Relaxed structures from a DFT study of P on Al's site in AlN (P63mc)

They can include metastable forms and reference structures, such as a clean host or a free molecule. Learned potentials proposed many of the starting structures, and made any amorphous part.

A periodic cell (Al79N80P), relaxed in HSE06:
160
Lattice="-12.4285 0 0 6.2142 -5.3817 9.9579 -1.5536 13.4542 0" pbc="T T T"
Al -12.459 1.749 0.004
Al -9.242 1.742 0.041
Al -3.106 1.789 -0.001
Al -10.864 4.459 0.002
Al -4.654 4.491 0.001
Al -10.932 9.855 0.001
Al -7.79 9.885 0.001
Al -9.335 12.654 0.043
P -11.712 12.969 0.258
N -10.826 -0.869 1.793
N -7.727 -0.898 1.947
N -4.656 -0.892 1.903
N -1.562 -0.887 1.888
N -9.301 1.832 1.943
N -6.206 1.8 1.899
N -3.103 1.796 1.902
N 0.012 1.782 1.9
N -10.874 4.484 1.902
N -7.762 4.492 1.896
N -4.657 4.484 1.901
N -1.549 4.477 1.899
N -9.328 7.18 1.892
N -6.215 7.176 1.895
N -3.107 7.167 1.9
N -0.001 7.171 1.897
N -10.88 9.881 1.896
N -7.769 9.867 1.902
N -4.661 9.866 1.895
N -1.552 9.852 1.889
Al -1.564 11.655 2.384
Al -7.752 0.906 2.516
Al -4.656 0.898 2.493
Al -1.556 0.892 2.488
Al -10.855 0.958 2.528
Al -9.313 3.618 2.506
Al -6.212 3.593 2.491
Al -3.106 3.587 2.491
Al 0.002 3.589 2.49
Al -10.879 6.279 2.487
Al -7.771 6.284 2.479
Al -4.662 6.278 2.485
Al -1.554 6.274 2.487
Al -9.321 8.969 2.484
Al -6.213 8.969 2.48
Al -3.108 8.966 2.476
Al -0.006 8.964 2.48
Al -10.814 11.645 2.526
Al -7.739 11.653 2.507
Al -4.656 11.66 2.478
N 0.026 -1.775 4.316
N -9.321 -1.789 4.395
N -6.204 -1.799 4.406
N -3.1 -1.797 4.383
N -7.762 0.899 4.408
N -4.658 0.895 4.395
N -1.551 0.9 4.389
N 1.558 0.896 4.396
N -9.324 3.596 4.401
N -6.216 3.588 4.39
N -3.108 3.588 4.393
N -0.001 3.586 4.39
N -7.779 6.277 4.372
N -4.666 6.277 4.386
N -1.558 6.278 4.387
N 1.546 6.279 4.386
N -9.323 8.972 4.382
N -6.216 8.967 4.382
N -3.105 8.972 4.381
N 0.006 8.967 4.376
Al -1.544 9.881 4.937
Al -7.754 -0.896 4.989
Al -4.649 -0.9 4.986
Al -1.54 -0.902 4.954
Al 1.553 -0.897 4.986
Al -9.312 1.804 4.99
Al -6.207 1.797 4.988
Al -3.106 1.794 4.982
Al -0.005 1.797 4.987
Al -7.769 4.491 4.987
Al -4.664 4.484 4.976
Al -1.556 4.487 4.983
Al 1.55 4.489 4.987
Al -9.326 7.173 4.979
Al -6.23 7.168 4.959
Al -3.112 7.177 4.971
Al -0.006 7.175 4.978
Al -7.768 9.859 4.978
Al -4.662 9.863 4.968
Al 1.553 9.859 4.98
N 0.013 -3.571 6.835
N -6.242 7.16 6.847
N -6.213 -3.6 6.883
N -3.119 -3.605 6.875
N 3.108 -3.586 6.873
N -7.762 -0.906 6.886
N -4.653 -0.906 6.887
N -1.55 -0.907 6.865
N 1.556 -0.895 6.876
N -6.212 1.787 6.884
N -3.11 1.795 6.883
N -0.003 1.793 6.882
N 3.106 1.789 6.882
N -7.772 4.475 6.872
N -4.67 4.486 6.882
N -1.563 4.489 6.884
N 1.544 4.484 6.883
N -9.336 7.176 6.867
N -3.13 7.175 6.877
N -0.018 7.177 6.877
Al -4.705 6.285 7.424
Al -6.228 8.928 7.425
Al -3.086 8.983 7.433
Al -6.207 -1.808 7.47
Al -3.102 -1.813 7.472
Al 0.004 -1.792 7.464
Al 3.109 -1.798 7.47
Al -7.768 0.892 7.47
Al -4.66 0.889 7.472
Al -1.557 0.891 7.464
Al 1.553 0.899 7.472
Al -6.229 3.585 7.47
Al -3.117 3.592 7.469
Al -0.009 3.592 7.474
Al 3.104 3.59 7.476
Al -7.786 6.27 7.528
Al -1.574 6.287 7.478
Al 1.544 6.281 7.474
Al -0.002 8.973 7.457
Al 3.1 8.956 7.467
N -1.465 -4.431 9.308
N -4.689 -4.581 9.357
N 1.563 -4.478 9.36
N 4.642 -4.493 9.365
N -6.2 -1.836 9.373
N -3.101 -1.833 9.376
N 0.011 -1.775 9.363
N 3.109 -1.797 9.369
N -4.663 0.878 9.371
N -1.566 0.896 9.364
N 1.545 0.895 9.369
N 4.659 0.875 9.369
N -6.235 3.564 9.367
N -3.141 3.611 9.372
N -0.026 3.592 9.372
N 3.083 3.555 9.37
N -7.876 6.217 9.352
N -4.764 6.297 9.355
N -1.602 6.302 9.381
N 1.506 6.278 9.368
Al 1.545 4.485 9.947
Al 4.636 4.501 9.93
Al 3.107 7.146 9.93
Al 0.04 -3.56 9.951
Al -1.555 -0.901 9.954
Al 4.669 -0.916 9.955
Al -6.222 1.778 9.954
Al -3.12 1.799 9.95
Al -0.009 1.796 9.952
Al 3.103 1.782 9.957
Al -0.022 7.181 9.955

A periodic cell (Al79N80P), relaxed in HSE06:
160
Lattice="-12.4285 0 0 6.2142 -5.3817 9.9579 -1.5536 13.4542 0" pbc="T T T"
Al -12.423 1.757 0.016
Al -9.329 1.757 0.014
Al -10.877 4.477 0.009
Al -12.425 7.181 0.007
Al -9.336 7.19 0
Al -10.904 9.888 0.006
Al -7.779 9.875 0.002
Al -4.654 9.876 0.004
Al -1.523 9.888 0.01
Al -9.35 12.569 0.009
Al -6.215 12.554 0
Al -3.08 12.568 0.011
N -7.798 -0.909 1.898
N -4.662 -0.902 1.894
N -1.526 -0.909 1.899
N -9.348 1.772 1.902
N -6.227 1.781 1.894
N -3.095 1.783 1.896
N 0.024 1.773 1.905
N -10.878 4.485 1.905
N -7.776 4.474 1.884
N -4.659 4.477 1.88
N -1.548 4.479 1.889
N -9.333 7.186 1.894
N -6.214 7.177 1.89
N -3.101 7.183 1.883
N 0.002 7.194 1.904
N -10.883 9.9 1.896
N -7.776 9.872 1.898
N -4.656 9.873 1.899
N -1.546 9.899 1.898
Al -7.786 0.887 2.502
Al -4.661 0.896 2.481
Al -1.538 0.886 2.505
Al -9.326 3.578 2.487
Al -6.217 3.581 2.467
Al -3.103 3.582 2.474
Al 0 3.58 2.493
Al -10.881 6.282 2.49
Al -7.776 6.275 2.458
Al -4.654 6.274 2.457
Al -1.55 6.279 2.474
Al -9.333 8.979 2.486
Al -6.216 8.977 2.47
Al -3.099 8.976 2.48
Al 0 8.992 2.506
Al -7.776 11.666 2.49
Al -4.655 11.666 2.491
Al -10.876 0.909 2.637
Al -10.868 11.657 2.63
Al -1.565 11.656 2.632
N 1.551 -0.895 2.761
N -6.201 -1.785 4.387
N -3.123 -1.784 4.388
N -7.772 0.896 4.404
N -4.661 0.9 4.385
N -1.552 0.896 4.407
N -9.312 3.603 4.386
N -6.214 3.582 4.369
N -3.106 3.586 4.377
N -0.015 3.604 4.393
N -7.771 6.274 4.359
N -4.656 6.268 4.359
N -1.554 6.281 4.377
N 1.549 6.275 4.388
N -9.318 8.951 4.382
N -6.215 8.981 4.368
N -3.114 8.952 4.378
N -0.001 8.971 4.406
N -9.208 -1.861 4.525
N -0.116 -1.86 4.527
N 1.552 1.031 4.531
Al 1.552 -0.897 4.766
Al -4.662 4.475 4.946
Al -6.213 7.177 4.898
Al -7.737 -0.897 5.032
Al -4.662 -0.893 4.979
Al -1.588 -0.895 5.034
Al -9.304 1.825 5.032
Al -6.214 1.793 4.973
Al -3.109 1.795 4.978
Al -0.02 1.826 5.034
Al -7.761 4.484 4.951
Al -1.561 4.493 4.973
Al 1.551 4.479 4.975
Al -9.322 7.167 4.955
Al -3.108 7.17 4.951
Al -0.002 7.173 4.978
Al -1.572 9.836 5.028
Al 1.57 9.836 5.03
Al -7.777 9.873 4.955
Al -4.653 9.874 4.953
N 1.554 -0.897 6.831
N -6.213 7.176 6.781
N -6.218 -3.591 6.861
N -3.105 -3.59 6.86
N -0.003 -3.618 6.919
N 3.109 -3.619 6.92
N -7.742 -0.888 6.923
N -4.662 -0.899 6.884
N -1.581 -0.886 6.926
N -6.208 1.798 6.878
N -3.116 1.802 6.884
N -0.026 1.811 6.924
N 3.133 1.812 6.924
N -7.76 4.487 6.856
N -4.665 4.483 6.851
N -1.561 4.49 6.878
N 1.555 4.483 6.881
N -9.318 7.171 6.86
N -3.111 7.174 6.856
N -0.002 7.164 6.885
Al 0.013 -1.787 7.425
Al 3.093 -1.788 7.426
Al 1.554 0.883 7.424
Al -7.749 6.287 7.363
Al -4.677 6.285 7.357
Al -6.215 8.952 7.36
Al -6.206 -1.804 7.477
Al -3.118 -1.803 7.477
Al -7.754 0.902 7.489
Al -4.663 0.895 7.468
Al -1.568 0.905 7.491
Al -6.213 3.588 7.452
Al -3.115 3.596 7.458
Al -0.005 3.599 7.479
Al 3.116 3.602 7.473
Al -1.563 6.28 7.461
Al 1.559 6.277 7.46
Al -3.115 8.962 7.468
Al -0.001 8.956 7.489
Al 3.113 8.961 7.469
N -4.662 -4.63 9.275
N -7.645 6.349 9.275
N -4.781 6.347 9.269
N -1.571 -4.494 9.369
N 1.552 -4.494 9.384
N 4.676 -4.496 9.37
N -6.194 -1.837 9.378
N -3.131 -1.836 9.377
N -0.004 -1.797 9.352
N 3.11 -1.8 9.352
N -4.665 0.892 9.371
N -1.572 0.903 9.387
N 1.558 0.906 9.353
N 4.675 0.896 9.384
N -6.213 3.599 9.359
N -3.134 3.622 9.365
N -0.003 3.607 9.38
N 3.132 3.629 9.375
N -1.586 6.287 9.367
N 1.583 6.287 9.367
Al -0.006 -3.588 9.947
Al 3.111 -3.589 9.949
Al -1.561 -0.911 9.94
Al 1.555 -0.897 9.929
Al 4.664 -0.913 9.944
Al 0.002 1.795 9.942
Al 3.113 1.803 9.939
P -6.211 7.173 9.908

A periodic cell (Al79N80P, charge -1, net moment 1 μB), relaxed in HSE06:
160
Lattice="-12.4285 0 0 6.2142 -5.3817 9.9579 -1.5536 13.4542 0" pbc="T T T"
Al -12.456 1.766 0.034
Al -10.884 4.469 0.007
Al -12.42 7.187 0.004
Al -9.321 7.164 0.005
Al -4.647 9.884 0.003
Al -9.339 12.526 0.001
Al -6.201 12.557 0.007
Al -3.092 12.594 0.03
P -12.827 12.791 0.087
N -7.77 -0.908 1.911
N -4.654 -0.897 1.904
N -1.552 -0.905 1.926
N -9.354 1.764 1.893
N -6.226 1.782 1.895
N -3.102 1.791 1.898
N 0.004 1.801 1.931
N -10.879 4.483 1.906
N -7.774 4.466 1.886
N -4.659 4.479 1.878
N -1.554 4.488 1.891
N -9.321 7.166 1.901
N -6.211 7.171 1.888
N -3.1 7.186 1.88
N 0.004 7.19 1.902
N -10.867 9.873 1.907
N -7.764 9.865 1.902
N -4.655 9.872 1.901
N -1.54 9.907 1.887
Al -7.785 0.879 2.495
Al -4.662 0.897 2.485
Al -1.547 0.893 2.512
Al -9.329 3.57 2.481
Al -6.213 3.578 2.468
Al -3.105 3.587 2.478
Al -0.007 3.594 2.504
Al -10.878 6.279 2.488
Al -7.766 6.265 2.466
Al -4.65 6.275 2.459
Al -1.55 6.285 2.475
Al -9.322 8.966 2.481
Al -6.21 8.969 2.474
Al -3.091 8.982 2.473
Al 0.008 8.993 2.496
Al -7.765 11.664 2.489
Al -4.661 11.663 2.503
Al -10.889 0.904 2.618
Al -10.84 11.64 2.6
Al -1.564 11.667 2.616
N 1.579 -0.911 2.72
N -6.192 -1.79 4.388
N -3.121 -1.789 4.398
N -7.77 0.896 4.402
N -4.659 0.898 4.39
N -1.555 0.898 4.414
N -9.313 3.598 4.382
N -6.209 3.58 4.367
N -3.102 3.586 4.378
N -0.014 3.609 4.403
N -7.759 6.269 4.367
N -4.649 6.266 4.353
N -1.551 6.28 4.375
N 1.551 6.274 4.385
N -9.311 8.945 4.377
N -6.208 8.97 4.375
N -3.107 8.954 4.369
N 0 8.969 4.4
N -9.2 -1.865 4.512
N -0.103 -1.854 4.512
N 1.55 1.018 4.515
Al 1.568 -0.906 4.751
Al -6.197 7.166 4.927
Al -7.731 -0.9 5.023
Al -4.659 -0.896 4.986
Al -1.582 -0.897 5.029
Al -9.306 1.819 5.024
Al -6.213 1.793 4.976
Al -3.109 1.798 4.985
Al -0.017 1.824 5.029
Al -7.757 4.477 4.952
Al -4.658 4.478 4.957
Al -1.562 4.496 4.984
Al 1.555 4.482 4.979
Al -9.317 7.165 4.952
Al -3.106 7.17 4.959
Al 0 7.173 4.979
Al -1.568 9.837 5.022
Al 1.574 9.832 5.017
Al -7.773 9.868 4.952
Al -4.647 9.868 4.956
N -6.222 -3.59 6.848
N 1.556 -0.898 6.824
N -4.658 4.47 6.842
N -9.318 7.175 6.847
N -6.193 7.164 6.811
N -3.096 7.177 6.844
N -3.096 -3.59 6.855
N -0.002 -3.616 6.912
N 3.105 -3.616 6.907
N -7.742 -0.887 6.916
N -4.661 -0.903 6.889
N -1.576 -0.89 6.921
N -6.206 1.795 6.879
N -3.112 1.796 6.886
N -0.021 1.809 6.92
N 3.131 1.81 6.917
N -7.757 4.477 6.851
N -1.558 4.489 6.885
N 1.561 4.486 6.884
N 0.005 7.164 6.881
Al 0.017 -1.791 7.424
Al 3.094 -1.789 7.42
Al 1.556 0.88 7.423
Al -7.748 6.282 7.36
Al -6.211 8.954 7.356
Al -6.209 -1.809 7.482
Al -3.114 -1.808 7.477
Al -7.753 0.902 7.486
Al -4.66 0.893 7.473
Al -1.564 0.9 7.49
Al -6.2 3.593 7.458
Al -3.114 3.594 7.478
Al -0.001 3.6 7.482
Al 3.12 3.601 7.474
Al -4.643 6.267 7.462
Al -1.56 6.282 7.478
Al 1.566 6.283 7.469
Al -3.112 8.951 7.472
Al -0.001 8.955 7.486
Al 3.109 8.963 7.463
N -4.707 -4.509 9.241
N -7.762 6.33 9.243
N 3.105 -1.789 9.348
N 1.562 0.903 9.35
N -4.532 6.203 9.282
N -1.567 -4.502 9.371
N 1.549 -4.488 9.382
N 4.64 -4.473 9.359
N -6.215 -1.82 9.383
N -3.128 -1.835 9.377
N 0 -1.802 9.35
N -4.662 0.884 9.375
N -1.556 0.882 9.385
N 4.674 0.903 9.38
N -6.201 3.596 9.361
N -3.093 3.561 9.377
N 0.013 3.598 9.38
N 3.135 3.625 9.373
N -1.524 6.282 9.377
N 1.581 6.295 9.373
Al -0.013 -3.596 9.947
Al 3.096 -3.576 9.947
Al -1.558 -0.922 9.941
Al 1.553 -0.896 9.928
Al 4.658 -0.901 9.945
Al 0.006 1.792 9.94
Al 3.115 1.807 9.936
Al 4.701 4.517 9.949
Al -3.122 -3.637 9.954
Al -4.643 4.514 9.955
Al -1.554 4.488 9.956

A periodic cell (Al79N80P, charge -3, net moment 1 μB), relaxed in HSE06:
160
Lattice="-12.4285 0 0 6.2142 -5.3817 9.9579 -1.5536 13.4542 0" pbc="T T T"
Al -12.433 1.783 -0.001
Al -9.35 1.767 0.036
Al -3.081 1.778 0.042
Al -10.873 4.479 0.01
Al -1.548 4.492 0.022
Al -12.431 7.196 0.025
Al -9.322 7.176 0.002
Al -6.212 7.182 0.005
Al -3.095 7.21 0.042
Al -7.765 9.871 0.006
Al -12.423 12.544 0.005
Al -9.34 12.537 0.025
Al -6.201 12.539 0.023
N -1.818 -0.742 1.672
N -1.509 9.486 1.726
N -10.648 -0.809 1.785
N -7.729 -0.926 1.915
N -4.671 -0.919 1.918
N -9.333 1.799 1.928
N -6.217 1.779 1.884
N -3.101 1.816 1.935
N -0.005 1.809 1.89
N -10.864 4.468 1.908
N -7.762 4.48 1.876
N -4.674 4.477 1.881
N -1.549 4.494 1.916
N -3.137 7.15 1.931
N 0.053 7.111 1.916
N -9.31 7.168 1.904
N -6.218 7.177 1.903
N -10.854 9.846 1.898
N -7.757 9.854 1.908
N -4.657 9.859 1.884
Al -10.927 0.819 2.512
Al -7.783 0.876 2.469
Al -4.65 0.887 2.481
Al -9.311 3.573 2.475
Al -6.216 3.57 2.457
Al -3.114 3.597 2.483
Al 0.001 3.58 2.489
Al -10.851 6.252 2.493
Al -7.76 6.268 2.468
Al -4.668 6.266 2.475
Al -1.551 6.301 2.485
Al 0.002 8.943 2.473
Al -9.316 8.965 2.489
Al -6.194 8.969 2.485
Al -3.052 9.02 2.493
Al -4.64 11.64 2.515
Al -10.883 11.656 2.485
Al -7.757 11.652 2.503
Al -1.515 0.877 2.557
P -0.569 -1.398 2.803
N -9.314 -1.792 4.4
N -6.218 -1.793 4.402
N -3.149 -1.785 4.429
N -7.772 0.89 4.383
N -4.673 0.904 4.394
N 1.552 0.903 4.426
N -9.314 3.591 4.38
N -6.219 3.584 4.369
N -3.121 3.615 4.388
N 0 3.59 4.392
N -7.765 6.279 4.373
N -4.672 6.279 4.38
N -1.552 6.28 4.392
N 1.567 6.27 4.393
N -9.319 8.971 4.393
N -6.205 8.974 4.386
N -3.103 8.968 4.41
N 0.007 8.957 4.39
N -1.597 0.978 4.473
Al -7.77 -0.901 4.983
Al -4.67 -0.887 4.999
Al -1.522 -0.885 4.979
Al -9.322 1.793 4.969
Al -6.226 1.789 4.965
Al -3.138 1.826 5.004
Al -0.007 1.791 5.007
Al -7.765 4.485 4.958
Al -4.671 4.492 4.96
Al -1.556 4.486 4.973
Al 1.556 4.475 4.962
Al -9.315 7.176 4.967
Al -6.212 7.182 4.963
Al -3.112 7.178 4.967
Al 0.004 7.174 4.968
Al -7.76 9.872 4.969
Al -4.643 9.882 4.989
Al 1.537 9.875 4.977
Al 1.596 -0.878 5.077
Al -1.544 9.826 5.06
N 0.071 -1.831 5.172
N -7.76 4.487 6.85
N -4.664 4.482 6.848
N 1.553 4.472 6.85
N -6.208 -3.582 6.859
N -3.104 -3.593 6.889
N 3.1 -3.585 6.878
N -7.748 -0.896 6.89
N -4.677 -0.89 6.9
N -1.634 -0.848 6.942
N -6.22 1.787 6.864
N -3.135 1.822 6.907
N 0.007 1.8 6.91
N 3.127 1.811 6.869
N -1.554 4.485 6.878
N -9.318 7.173 6.863
N -6.214 7.177 6.856
N -3.119 7.151 6.87
N 0.007 7.155 6.865
N 0 -3.726 6.988
N 1.67 -0.828 6.995
Al 0.015 -1.805 7.202
Al -6.206 3.581 7.441
Al 3.112 3.593 7.447
Al 1.548 6.259 7.43
Al 3.109 8.983 7.435
Al -6.211 -1.794 7.479
Al -3.117 -1.792 7.488
Al 3.139 -1.795 7.515
Al -7.77 0.9 7.477
Al -4.671 0.901 7.484
Al -1.571 0.91 7.48
Al 1.581 0.93 7.513
Al -3.116 3.603 7.476
Al 0.001 3.592 7.472
Al -7.758 6.274 7.454
Al -4.666 6.266 7.451
Al -1.555 6.282 7.468
Al -3.124 8.934 7.509
Al 0.018 8.936 7.509
Al -6.215 8.971 7.46
N -4.679 -4.483 9.336
N 4.667 -4.462 9.306
N 0.006 -1.804 9.306
N -6.176 3.575 9.306
N 3.089 3.589 9.315
N -7.768 6.267 9.333
N -4.651 6.253 9.326
N 1.529 6.256 9.3
N -1.58 -4.508 9.405
N 1.583 -4.506 9.405
N -6.215 -1.791 9.377
N -3.121 -1.814 9.389
N 3.131 -1.808 9.407
N -4.663 0.894 9.38
N -1.553 0.909 9.385
N 1.564 0.923 9.404
N 4.661 0.906 9.381
N -3.1 3.591 9.374
N -0.002 3.594 9.37
N -1.554 6.279 9.369
Al 3.089 7.178 9.837
Al 0 -3.584 9.915
Al -1.534 -0.918 9.904
Al 1.541 -0.907 9.912
Al 1.567 4.488 9.946
Al 4.675 4.455 9.947
Al -4.667 4.483 9.956
